{"compound": "β-ZrF4(100) with one added ZrF4 unit", "system": "reaction Zr* + 4 F* + 2 CF3COOH(g) → ZrF2(CF3COO)2(g) + 2 HF(g) at the added Zr atom (originally bonded to 6 F), 1.54 nm² cell", "method": "rev-vdW-DF2//r²SCAN+rVV10", "remark": "r2SCAN+rVV10 missed its lab check on which materials etch", "overall reaction energy per atom removed [eV]": 1.90}
{"compound": "amorphous HfOF2", "system": "reaction Hf* + 4 F* + pyridine(g) → Hf vacancy + HfF4(py)(g) (py = pyridine) at a top Hf atom (originally bonded to 6 F), 1.39 nm² slab cell", "method": "RPBE//r²SCAN+rVV10", "remark": "not checked against measurements; one site of one small amorphous model", "overall reaction energy per atom removed [eV]": 0.07}
{"compound": "bulk BaF2", "space_group": "Fm-3m", "system": "etch reaction BaF2(s) + 2 NH3(g) → BaF2(NH3)2(g)", "method": "ωB97M-V//r²SCAN+rVV10", "remark": "only r2SCAN+rVV10 has a lab check's verdict", "overall reaction energy per atom removed [eV]": 2.78}
{"compound": "crystalline InF3", "space_group": "R-3c", "system": "etch reaction InF3(s) + 2 THF(g) → InF3(THF)2(g)", "method": "HSE06-D3(BJ)//r²SCAN+rVV10", "remark": "only r2SCAN+rVV10 has a lab check's verdict", "overall reaction energy per atom removed [eV]": 1.17}
{"compound": "GaF3(01-12) at its fivefold site", "system": "reaction Ga* + 3 F* + H2O(g) → Ga vacancy + GaF2(OH)(g) + HF(g) at a top Ga atom (originally bonded to 5 F), 2.01 nm² cell", "method": "HSE06-D3(BJ)//r²SCAN+rVV10", "remark": "r2SCAN+rVV10 missed its lab check on which materials etch", "overall reaction energy per atom removed [eV]": 4.38}
{"compound": "YF3(010) slab with one more YF3 unit", "system": "reaction Y* + 3 F* + 3 SiCl4(g) → YCl3(g) + 3 SiFCl3(g) at the added Y atom (originally bonded to 6 F), 1.66 nm² slab cell", "method": "r²SCAN+rVV10", "remark": "this method missed its lab check on which materials etch", "overall reaction energy per atom removed [eV]": 1.98}
{"compound": "bulk NiF2", "space_group": "P42/mnm", "system": "etch reaction NiF2(s) + PMe3(g) → NiF2(PMe3)(g)", "method": "rev-vdW-DF2//r²SCAN+rVV10", "remark": "only r2SCAN+rVV10 has a lab check's verdict; a structure isn't fully relaxed; another spin state is close in energy", "overall reaction energy per atom removed [eV]": 0.64}
{"compound": "(110)-oriented MgF2 surface", "system": "reaction Mg* + 2 F* + 2 Si(CH3)3(OCH3)(g) → Mg vacancy + Mg(OCH3)2(g) + 2 SiF(CH3)3(g) at a top Mg atom (originally bonded to 5 F), 1.58 nm² slab cell", "method": "HSE06-D3(BJ)//r²SCAN+rVV10", "remark": "r2SCAN+rVV10 missed its lab check on which materials etch", "overall reaction energy per atom removed [eV]": 6.24}
{"compound": "F-terminated m-ZrO2(-111) (18.0 F nm⁻²)", "system": "reaction Zr* + 4 F* + Ga(NMe2)3(g) → Zr vacancy + ZrF3(NMe2)(g) + GaF(NMe2)2(g) at a top Zr atom (originally bonded to 6 F; already out on the surface, 6.4 Å from its lattice site), 1.33 nm² supercell with the surface rebuilt", "method": "ωB97M-V//r²SCAN+rVV10", "remark": "r2SCAN+rVV10 missed its lab check on which materials etch; the surface has many rebuilt forms, and lower ones may exist; the surface is metastable, as it has a lower form", "overall reaction energy per atom removed [eV]": 2.98}
{"compound": "β-ZrF4(100) with one added ZrF4 unit", "system": "reaction Zr* + 4 F* + 3 H2(g) → ZrH3F(g) + 3 HF(g) at the added Zr atom (originally bonded to 6 F), 1.54 nm² cell", "method": "RPBE//r²SCAN+rVV10", "remark": "r2SCAN+rVV10 missed its lab check on which materials etch", "overall reaction energy per atom removed [eV]": 6.48}
{"compound": "CoCl2(10-14) slab with one more CoCl2 unit", "system": "reaction Co* + 2 Cl* + CH3CN(g) → CoCl2(CH3CN)(g) at the added Co atom (originally bonded to 4 Cl), 1.49 nm² slab cell", "method": "r²SCAN+rVV10", "remark": "not checked against measurements", "overall reaction energy per atom removed [eV]": 0.40}
{"compound": "bulk Y2O3", "space_group": "Ia-3", "system": "etch reaction 1/2 Y2O3(s) + 3 HCl(g) + N2H4(g) → YCl3(N2H4)(g) + 1.5 H2O(g)", "method": "HSE06-D3(BJ)//r²SCAN+rVV10", "remark": "only r2SCAN+rVV10 has a lab check's verdict", "overall reaction energy per atom removed [eV]": -0.30}
{"compound": "crystalline LaF3", "space_group": "P-3c1", "system": "etch reaction LaF3(s) + Htfac(g) → LaF2(tfac)(g) + HF(g) (tfac = trifluoroacetylacetonate)", "method": "RPBE//r²SCAN+rVV10", "remark": "only r2SCAN+rVV10 has a lab check's verdict", "overall reaction energy per atom removed [eV]": 2.15}
{"compound": "crystalline LaCl3", "space_group": "P63/m", "system": "etch reaction LaCl3(s) + 2 CF3COOH(g) → LaCl(CF3COO)2(g) + 2 HCl(g)", "method": "r²SCAN+rVV10", "overall reaction energy per atom removed [eV]": 3.07}
{"compound": "α-AlF3(01-12) at its sixfold site", "system": "reaction Al* + 3 F* + 2 Al(CH3)3(g) → Al vacancy + 3 AlF(CH3)2(g) at a top Al atom (originally bonded to 6 F), 1.92 nm² cell", "method": "r²SCAN+rVV10", "remark": "this method missed its lab check on which materials etch", "overall reaction energy per atom removed [eV]": 5.22}
{"compound": "crystalline CoO", "space_group": "Fm-3m", "system": "etch reaction CoO(s) + 2 HCl(g) + 2 NH3(g) → CoCl2(NH3)2(g) + H2O(g)", "method": "r²SCAN+rVV10", "remark": "another spin state is close in energy", "overall reaction energy per atom removed [eV]": -1.59}
{"compound": "SnF4(001)", "system": "reaction Sn* + 4 F* + 2 NMe3(g) → Sn vacancy + SnF4(NMe3)2(g) at a top Sn atom (originally bonded to 6 F), 1.65 nm² cell", "method": "RPBE//r²SCAN+rVV10", "remark": "not checked against measurements", "overall reaction energy per atom removed [eV]": -0.03}
{"compound": "(-111)-oriented HfF4 surface", "system": "reaction Hf* + 4 F* + H2(g) → Hf vacancy + HfHF3(g) + HF(g) at a top Hf atom (originally bonded to 6 F), 1.78 nm² slab cell", "method": "HSE06-D3(BJ)//r²SCAN+rVV10", "remark": "r2SCAN+rVV10 missed its lab check on which materials etch", "overall reaction energy per atom removed [eV]": 4.75}
{"compound": "crystalline CrF3", "space_group": "R-3c", "system": "etch reaction CrF3(s) + 3 Hhfac(g) → Cr(hfac)3(g) + 3 HF(g)", "method": "RPBE//r²SCAN+rVV10", "remark": "only r2SCAN+rVV10 has a lab check's verdict", "overall reaction energy per atom removed [eV]": 0.22}
{"compound": "(110)-oriented ZnF2 surface", "system": "reaction Zn* + 2 F* + 2 H2O(g) → Zn vacancy + Zn(OH)2(g) + 2 HF(g) at a top Zn atom (originally bonded to 5 F), 1.65 nm² slab cell", "method": "r²SCAN+rVV10", "remark": "this method missed its lab check on which materials etch", "overall reaction energy per atom removed [eV]": 4.65}
{"compound": "fluorinated rutile SnO2 (110) facet with 9.3 × 10¹⁴ F atoms/cm²", "system": "reaction Sn* + 4 F* + 3 C2H6(g) → Sn vacancy + SnF(C2H5)3(g) + 3 HF(g) at a top Sn atom (originally bonded to 5 O and 1 F), 1.29 nm² slab cell", "method": "RPBE//r²SCAN+rVV10", "remark": "r2SCAN+rVV10 missed its lab check on which materials etch; sensitive to the slab's thickness", "overall reaction energy per atom removed [eV]": 4.92}
{"compound": "NiCl2(10-14) slab with one more NiCl2 unit", "system": "reaction Ni* + 2 Cl* + 2 HNMe2(g) → Ni(NMe2)2(g) + 2 HCl(g) at the added Ni atom (originally bonded to 4 Cl), 1.44 nm² slab cell", "method": "RPBE//r²SCAN+rVV10", "remark": "r2SCAN+rVV10 missed its lab check on which materials etch; its electronic state is in doubt", "overall reaction energy per atom removed [eV]": 1.61}
{"compound": "elemental Ni in bulk form", "space_group": "Fm-3m", "system": "etch reaction Ni(s) + Hhfac(g) → Ni(hfac)(g) + 0.5 H2(g)", "method": "r²SCAN+rVV10", "overall reaction energy per atom removed [eV]": 2.33}
{"compound": "crystalline MnCl2", "space_group": "R-3m", "system": "etch reaction MnCl2(s) + 2 CH3SH(g) → Mn(SCH3)2(g) + 2 HCl(g)", "method": "HSE06-D3(BJ)//r²SCAN+rVV10", "remark": "only r2SCAN+rVV10 has a lab check's verdict", "overall reaction energy per atom removed [eV]": 3.88}
{"compound": "(111)-oriented CaF2 surface", "system": "reaction Ca* + 2 F* + HNMe2(g) → Ca vacancy + CaF(NMe2)(g) + HF(g) at a top Ca atom (originally bonded to 7 F), 1.52 nm² slab cell", "method": "ωB97M-V//r²SCAN+rVV10", "remark": "r2SCAN+rVV10 missed its lab check on which materials etch", "overall reaction energy per atom removed [eV]": 8.34}
{"compound": "crystalline LiF", "space_group": "Fm-3m", "system": "etch reaction LiF(s) + 2 CH3CN(g) → LiF(CH3CN)2(g)", "method": "RPBE//r²SCAN+rVV10", "remark": "only r2SCAN+rVV10 has a lab check's verdict", "overall reaction energy per atom removed [eV]": 1.10}
{"compound": "crystalline FeF3", "space_group": "R-3c", "system": "etch reaction FeF3(s) + 2 CH4(g) → FeF(CH3)2(g) + 2 HF(g)", "method": "rev-vdW-DF2//r²SCAN+rVV10", "remark": "only r2SCAN+rVV10 has a lab check's verdict", "overall reaction energy per atom removed [eV]": 4.41}
{"compound": "(110)-oriented CoF2 surface", "system": "reaction Co* + 2 F* + 2 Hacac(g) → Co vacancy + Co(acac)2(g) + 2 HF(g) at a top Co atom (originally bonded to 5 F), 1.25 nm² slab cell", "method": "RPBE//r²SCAN+rVV10", "remark": "r2SCAN+rVV10 missed its lab check on which materials etch; another spin state is close in energy; its electronic state is in doubt", "overall reaction energy per atom removed [eV]": 0.90}
{"compound": "Cl-terminated m-HfO2(-111) (9.2 Cl nm⁻²)", "system": "reaction Hf* + 4 Cl* + 3 CH3SH(g) → Hf vacancy + HfCl(SCH3)3(g) + 3 HCl(g) at a top Hf atom (originally bonded to 4 O and 3 Cl), 1.31 nm² slab cell", "method": "HSE06-D3(BJ)//r²SCAN+rVV10", "remark": "r2SCAN+rVV10 missed its lab check on which materials etch; includes the strain of a crowded layer; may include a rearrangement of the surface", "overall reaction energy per atom removed [eV]": 3.85}
{"compound": "bare h-La2O3(0001) slab", "system": "reaction La* + 3 Hacnac(g) → La vacancy holding 3 H + La(acnac)3(g) (acnac = 4-iminopent-2-en-2-olate) at a top La atom (originally bonded to 6 O), 1.20 nm² slab cell", "method": "ωB97M-V//r²SCAN+rVV10", "remark": "r2SCAN+rVV10 missed its lab check on which materials etch", "overall reaction energy per atom removed [eV]": -0.81}
{"compound": "crystalline CuCl", "space_group": "F-43m", "system": "etch reaction CuCl(s) + dmpe(g) → CuCl(dmpe)(g) (dmpe = 1,2-bis(dimethylphosphino)ethane)", "method": "r²SCAN+rVV10", "overall reaction energy per atom removed [eV]": -0.42}
{"compound": "(111)-oriented CdF2 surface", "system": "reaction Cd* + 2 F* + SiH4(g) → Cd vacancy + CdHF(g) + SiH3F(g) at a top Cd atom (originally bonded to 7 F), 1.50 nm² slab cell", "method": "rev-vdW-DF2//r²SCAN+rVV10", "remark": "r2SCAN+rVV10 missed its lab check on which materials etch", "overall reaction energy per atom removed [eV]": 2.61}